At the PBE level, GeBi4Te7 (P-3m1) shows a calculated E_g of 0.43 eV. Measurements on it find a band gap of 0.22 eV (0 K).

According to HSE06@PBE, BeZnSe₂ (P3m1, #156) has a calculated E_g of 3.35 eV.